* the reaction TiBr4(g) + 4 SiH4(g) → TiSi2(s) + 2 SiBr2(g) + 8 H2(g): CCSD(T) with measured sublimation enthalpies and rev-vdW-DF2's formation energy of the solid ΔH_rxn(298 K) 2.07 eV
* tetragonal (P42/nmc) ZrO2 co-doped with Y on 6.25% and Ga on 6.25% of the cation sites, with compensating vacancies on 3.12% of the O sites, fully relaxed, single Zr28Y2Ga2O62 SQS: DFT-PBEsol (remark: the same calculation in r2SCAN+rVV10 missed its lab check) average low-frequency dielectric constant at constant strain 32.9, lowest principal clamped static permittivity ε^S 28.9, intermediate principal value of the clamped static dielectric tensor 31.0, highest principal static k value at fixed strain 38.7
* isolated neutral B–Nb atom pair, ΔE = E_pair − ΣE_atom, lowest electronic state identified: scalar-relativistic MP2 (remark: not checked against measurements) V(r = 0.4 Å) 856.1 eV, V(r = 0.45 Å) 618.4 eV, V(r = 0.5 Å) 457.9 eV, V(r = 0.6 Å) 266.0 eV, V(r = 0.7 Å) 160.1 eV, V(r = 0.8 Å) 95.89 eV
* dissociative electron capture by gaseous SiHBrI2 to give SiHBrI⁻ and atomic iodine: ωB97M-V//ωB97X-D3(BJ) (remark: not checked against measurements) thermochemical threshold at 0 K 0.21 eV
* Ti at the Ru(0001)/O-terminated α-quartz SiO2(0001) coincidence interface, interfacial solute density of one atom per 0.82 nm², 13:4 surface cells in coincidence at 13.9°, SiO2 side strained by -0.9% and -0.9%: RPBE (remark: the same calculation in r2SCAN missed its lab check; an idealized interface, with no sites tried inside the SiO2; a lower, rearranged form isn't counted; the fracture surfaces are metastable; the bare oxygen-rich face may have a lower form) effect of solute on work of separation, per solute atom, Rice-Wang (positive = cohesion-enhancing, negative = embrittling), Ru-side fracture surface carrying the solute 1.73 eV
* the gas-phase dissociation As(NH2)2⁻ → As(NH2)⁻ + NH2: ωB97M-V//ωB97X-D3(BJ) (remark: not checked against measurements) ΔE_diss(0 K) 2.75 eV
* C [Fd-3m], In on C's site, charge -1, no free-carrier scattering, 1e20 defects/cm³: PBEsol (partly with r2SCAN force constants) + T-matrix and Boltzmann transport (remark: the same calculation in r2SCAN missed its lab check on dopants that give free carriers; from a small supercell, whose images affect the defect strongly) average inverse phonon lifetime due to defects at 4 THz 11 ns⁻¹, average inverse phonon lifetime due to defects at 6 THz 1100 ns⁻¹, average inverse phonon lifetime due to defects at 8 THz 120 ns⁻¹, average inverse phonon lifetime due to defects at 12 THz 62 ns⁻¹, average inverse phonon lifetime due to defects at 16 THz 120 ns⁻¹, average inverse phonon lifetime due to defects at 24 THz 110 ns⁻¹
* gas-phase dissociation Ru(OMe)3 → Ru(OMe)2 + OCH3: PBE0-D3(BJ)//ωB97X-D3(BJ) (remark: not checked against measurements) BDE at 0 K 2.66 eV
* a-SiO2 (4.1 F/nm²), etch step (*O)2SiF2 + HF(g) + HF(g) → (*O)SiF3 + *OH + HF(g) (HF breaking the Si-O back bond, with a second HF as the proton's relay), at the silicon atom that originally has 1.56 and 1.58 Å Si-F bonds and 1.60 and 1.61 Å Si-O bonds, losing the 1.61 Å bond, 1.45 nm² per cell: HSE06-D3(BJ)//r2SCAN+rVV10 with a ωB97M-V cluster correction (remark: not checked against measurements; a lower adsorbed state, with the proton already passed, may exist; one patch of a glass that a learned potential made; one site of one small amorphous model; the surface is metastable, as it has a lower form) coadsorption energy E_coads of both reactant molecules (negative = bound) -0.63 eV
* polar o-HfO2 with 3.12% of the cations replaced by Ba and 1.56% of the O sites left vacant as compensation, (001) film, -2% biaxial strain, Hf31BaO63 SQS cell, homogeneous polarization switching via Pbcm with O crossing the cation planes: r2SCAN+rVV10 (remark: this method missed its lab check; real films switch at far lower fields) intrinsic E_c from the steepest slope of the path (forward) 21.8 MV/cm, ideal coercive field from the steepest point of the switching energy profile, backward 20.2 MV/cm
* fourth transition state in the aqueous cleavage of the Ti-O bond of Ti(OH)3-OSi(OH)3 (a cluster model of a silicate of Ti) by HF2⁻, 3 further explicit waters, etchant at 1 mol/L, a path on which the metal first binds the new group; at this point: Ti-O breaks: ωB97M-V/SMD//B3LYP-D4 intrinsic atomic orbital partial charge on the central titanium atom 1.44 e, leaving O atom charge (IAO) -0.92 e
* monocation [MoCl2(H2O)4]⁺ in water solution, octahedral coordination, spin quartet: ωB97M-V/SMD//B3LYP-D4 with no outer waters E_HOMO -8.861 eV, lowest virtual orbital energy ε_L (possibly a diffuse state) 0.349 eV, Gibbs energy of solvation in a continuum solvent -349.4 kJ/mol, total dipole moment (COM origin) 4.27 D
* a-In–Ga–Zn–O with cation ratio In:Ga:Zn = 1:1:4, O atom (bonded to 1 In and 3 Zn; 3.25 Å from the defect) at an O vacancy holding one H (charge +1; as H on metal; the missing O was bonded to 4 Zn; nearest metals Zn at 1.9 Å, Zn at 2.1 Å, Zn at 2.4 Å, Zn at 2.8 Å and Zn at 2.9 Å): DFT (r2SCAN) (remark: not checked against measurements; a learned potential made the glass; without the cell's charged background, about 0.2 eV higher per unit of positive charge; with the core hole its sign may differ) O 1s BE shift (initial state only) vs. mean O BE of the defect-free film 0.15 eV, initial-state ΔBE(O 1s) vs. the same atom without the defect -0.03 eV
* Ru (0001), bare, reaction Hf(NMe2)4 → Hf(NMe2)3* + NMe2* (Hf(NMe2)4 = tetrakis(dimethylamido)hafnium) at a full inhibitor layer of butanethiol (bound by BuSH → C4H9S* + ½ H2; 5.7 per nm²), less one molecule per cell,, 1.57 nm² periodic slab, gas held at 10 Pa: transition-state theory on rev-vdW-DF2//r2SCAN+rVV10 (remark: not checked against measurements; from a constrained structure, not a true saddle; with estimated vibrations) log10 of the rate constant from the adsorbed state in s⁻¹ at 250 °C -42.6
* SiGe [F-43m], recoiling Si atom, bonded to 4 Ge, 144-atom cell at 0 K, kicked along [0.27 -0.77 1], 48° from pointing at a bonded neighbour, on a line that passes 1.0 Å from the Si atom 3.8 Å ahead, one trajectory after a recoil of 11.9 eV: HSE06 on r2SCAN geometries (remark: not checked against measurements) stored energy of the relaxed damage 7.22 eV
* InGaZnO4 [P2/m], N on O's site next to Sn on Ga's site, Ga and Zn ordered in rows, charge 0, on the O site with 2 Ga at 1.88 to 2.15 Å and 2 Zn at 1.97 Å: DFT (r2SCAN) (remark: such values missed their lab check) average change in oxygen 1s binding energy from its perfect-crystal value for 2 atoms 4.0 Å from the defect center (initial-state approximation) -0.04 eV, average change in oxygen 1s binding energy from its perfect-crystal value for 2 atoms 4.6 Å from the defect center (initial-state approximation) -0.07 eV
* Al0.67Sc0.33N (wurtzite), Ca content 2.08% and Ti content 2.08% of cation sites, fully relaxed, single Al30Sc16TiCaN48 SQS: DFT (r2SCAN) ε_11^S (static, ⊥ c) 9.73, static dielectric constant parallel to c at constant strain, ε_∥^S 13.39
* surface step AlI* + H* → Al* + HI* on a RhAl(110) surface terminated by both Al and Rh: harmonic transition-state theory on RPBE//rev-vdW-DF2 (remark: probably too high; only an estimate, as no saddle converged) log10 of the forward reaction rate per site in s⁻¹ at unit coverages and 200 °C -9.7, log10 of the forward reaction rate per site in s⁻¹ at unit coverages and 300 °C -5.5, log10 of the forward reaction rate per site in s⁻¹ at unit coverages and 400 °C -2.5, log10 of the reverse rate constant in s⁻¹ at 300 °C, per site at unit coverages 12.9
* Si3Ge (P-4m2) with Ga on 1.04% of the Si sites (3.8×10²⁰ cm⁻³), ordered alloy, periodic array of neutral dopants, site beside 2 Si and 2 Ge, at the undoped r2SCAN lattice, site symmetry mm2, no spin-orbit coupling: LAK on r2SCAN geometries (remark: the same calculation in HSE06 missed its lab check; another form is close in energy, and other methods may prefer it) hole optical effective mass 0.352 m₀, ħω_p 1.21 eV
* free-standing (101) slab of tetragonal (P42/nmc) ZrO2 with 5 cation layers, both surfaces with 1 × (2 F in place of one O) per 45 Å² cell each, indexed to a 3.6 Å × 3.6 Å × 5.2 Å cell: r2SCAN+rVV10 (remark: not checked against measurements) mean F–cation distance for F atoms bonded to 1 cation at the surface 1.90 Å, mean q_Bader of surface F bound to 1 cation -0.68 e, average surface M–F_2c bond length 2.25 Å, average Bader charge of 2-fold coordinated surface F -0.79 e, average surface M–O_3c bond length 2.17 Å, average Bader charge of 3-fold coordinated surface O -1.33 e
* amorphous Al2O3 with 7.2 OH per nm², band of the bend of OH bonded to three Al (the higher in wavenumber of 2 such; one mode per cell), 1.1 nm² cell: DFT-PBEsol (remark: not checked against measurements; one small patch, and a learned potential made the glass; rough, from few k-points) infrared intensity per cell, sum of the two in-plane polarizations 550 km/mol
* wurtzite AlN alloyed with Y at 16.7% of the cation sites, (0001) layer biaxially strained by +3%, one Al40Y8N48 quasirandom cell, no configurational averaging: DFT-PBEsol (remark: the same calculation in r2SCAN+rVV10 missed its lab check) ε_∞ perpendicular to c 5.21, ε_zz^∞ (z ∥ c) 5.38
* baddeleyite-type HfO2, interstitial ruthenium atom, spin magnetic moments of 1 and 0 μB in charge states -1 and -2, respectively: DD-r2SCAN (remark: one charge is never the lowest (negative U); the host also self-traps holes; such values missed their lab check) full width at half maximum of the emission band at 0 K for hole capture at charge -2 0.49 eV
* an O vacancy holding two H in amorphous In2O3, mean over sites: HSE06 + transition-state theory with r2SCAN prefactors (remark: a learned potential made the glass; not checked against measurements; in r2SCAN it would probably ionise first at some sites) log₁₀ Γ (Γ in s⁻¹), minimum-barrier H hop between metal sites, charge 0, T = 100 °C 3.5, log₁₀ Γ (Γ in s⁻¹), minimum-barrier H hop between metal sites, charge 0, T = 250 °C 6.2, log₁₀ Γ (Γ in s⁻¹), minimum-barrier H hop between metal sites, charge 0, T = 400 °C 7.6
* the aqueous cleavage of the Si-Si bond of SiH(SiH3)2-SiH3 (a cluster model of silicon) by HO2⁻ (keeping its O-O bond), 3 further explicit waters, etchant at 1 mol/L, associative path: r2SCAN-D4/SMD//B3LYP-D4 (remark: this method missed its lab check) G(reactant complex) − G(separated reactants) at 25 °C 24.8 kJ/mol, free energy of the Si–O bond-forming transition state TS1 relative to the isolated reactants at 25 °C 35.3 kJ/mol, ΔG_IM relative to the sum of the isolated reactants (adduct intermediate, T = 25 °C) 26.3 kJ/mol, TS2 free energy referenced to the infinitely separated reactants (Si–Si bond rupture and H transfer, 25 °C) 76.2 kJ/mol, Gibbs free energy of the product complex relative to the separated reactants at 25 °C -33.0 kJ/mol
* substitutional Ta–Se vacancy complex, with Ta at the W site, in freestanding monolayer 2H-WSe2: hybrid DFT (HSE06) (remark: a lower bound, as the guest's own compounds aren't counted; not checked against measurements) neutral defect formation energy (W-rich, Ta from bcc Ta) 1.13 eV, neutral defect formation energy (Se-rich, Ta from bcc Ta) 0.16 eV
* gas-phase dissociative ionization e⁻ + BH2Me → BHMe + H⁺ + 2 e⁻: PBE0-D3(BJ)//ωB97X-D3(BJ) (remark: not checked against measurements) thermochemical threshold at 0 K 17.89 eV
* MoOBr on Mo(110): rev-vdW-DF2 (remark: this method missed its lab check) binding energy to the surface (negative if bound) -6.12 eV, formation energy relative to Mo(s), HBr(g), H2O(g) and H2(g) -2.73 eV
* surface step Ta(CH3)3Cl2* + H* ⟶ Ta(CH3)2Cl2* + CH4* on Al3Ta(110) terminated by Al: harmonic transition-state theory on RPBE//rev-vdW-DF2 log10 of the reverse rate constant in s⁻¹ at 300 °C, per site at unit coverages -11.9
* aqueous [In(CH3N5)(OH)(H2O)4]²⁺, octahedral, singlet, ligand bound by 1 ring N, protonated at ring N; ligand, in any protonation state: 5-aminotetrazolate: ωB97M-V/SMD//B3LYP-D4 with 12 explicit outer waters intrinsic atomic orbital charge summed over the explicit outer waters 0.58 e
* hydroxylated (0001) surface of hexagonal La2O3 with 10.0 OH groups per nm², surface O atom (bonded to H and 3 La, and to Hf of the adsorbate; donating an H bond to N; 0.1 Å below the adsorbate-free surface's top heavy atom) beside the adsorbed product of the step O-H* + Hf(NMe2)4 → O-Hf(NMe2)3* + HNMe2, surface concentration Γ = 0.83 nm⁻²: HSE06 ΔSCF on r2SCAN+rVV10 geometries (remark: its lab check passed, but had no case like this; one of several forms of this termination; the surface is metastable, as it has a lower form; the product may have lower forms; a little less sure, as it converged slowly) oxygen 1s ionisation energy referred to the adsorbate-free surface's vacuum level after calibration against a single measured line 534.16 eV
* bare TiN(100) surface, reaction [C4H4N]* + MoO2Cl2 → Cl* + [C4H4N]MoO2Cl* at a full inhibitor layer of pyrrole (bound by pyrrole → C4H4N* + ½ H2; 3.9 per nm²), A = 1.78 nm² per cell: optB88-vdW//r2SCAN+rVV10 (remark: not checked against measurements; other bonds change too) reaction energy to the adsorbed products, relative to the separated reactants -1.73 eV